{"compound": "CdMgTe2", "space_group": "P-6m2", "method": "rev-vdW-DF2", "computed band gap [eV]": 0.0}
{"compound": "Au2AlSn", "space_group": "P-6m2", "system": "-2.25% uniaxial strain along [0001]", "method": "PET-OMat-S (machine-learned potential)", "volume [Å³ per atom]": 21}
{"compound": "chrysoberyl (BeAl2O4)", "method": "HSE06", "computed smallest direct gap [eV]": 7.956, "experiment": "band gap 9.0 eV (approximate value)"}
{"compound": "tetragonal KYMo2O6", "space_group": "P4/mmm, no. 123", "method": "PBE", "density of states within about 0.2 eV of the Fermi level [states/eV per atom]": 0.385}
{"compound": "monoclinic NbTiSi4", "space_group": "C2/m, no. 12", "system": "(001) plane strained biaxially by +0.75%", "method": "LDA", "volume [Å³ per atom]": 14}
{"compound": "tetragonal LiInO2", "space_group": "I41/amd, no. 141", "system": "(001) plane strained biaxially by +2.4%", "method": "RPBE", "remark": "doubtful", "hole mass (harmonic mean over directions) [m_e]": 1.957}
{"compound": "trigonal ZrTaSnSe6", "space_group": "P3m1, no. 156", "method": "rev-vdW-DF2", "volume [Å³ per atom]": 24}
{"compound": "monoclinic HfZr2TiN4", "space_group": "P2/m, no. 10", "system": "(001) plane strained biaxially by +2.4%", "method": "PBEsol", "density of states within about 0.2 eV of the Fermi level [states/eV per atom]": 0.375, "energy relative to the unstrained cell [meV/atom]": 17.25, "mean in-plane stress, positive in tension [GPa]": 10.47}
{"compound": "orthorhombic ZrTi3Si2Ge2", "space_group": "Pmm2, no. 25", "method": "LDA", "formation energy [eV per atom]": -0.5}
{"compound": "Al2PAs", "space_group": "P3m1", "system": "+2% biaxial strain in the (0001) plane, other dimensions held", "method": "r²SCAN", "remark": "without LO-TO splitting", "highest zone-center phonon [cm⁻¹]": 456}
{"compound": "Nb", "space_group": "Im-3m", "system": "+2% biaxial strain in the (001) plane, other dimensions held", "method": "PBE", "remark": "doubtful", "energy relative to the unstrained cell [meV/atom]": 16.37}
{"compound": "tetragonal ordered ZnSe0.8Te0.2", "space_group": "I-4m2, no. 119", "system": "shear strain of +1.5% between the [110] and [001] directions", "method": "PBEsol", "electron effective mass [electron masses]": 0.09}